- a 4-atom Ni cluster on Pt(111), lowest form found, unreacted with the surface: r2SCAN+rVV10 (remark: this method missed its lab check; the program warned about an electronic state) cluster binding energy per atom vs. separated adatoms on the surface (positive = bound) 0.14 eV, E_(N−1) + E1 − EN (adsorbed clusters and isolated adatom) 0.06 eV, energy per atom relative to the bulk metal 0.53 eV, binding energy per atom relative to free atoms (positive = bound) 4.32 eV, fragmentation energy into adsorbed clusters of 2 and 2 atoms 0.62 eV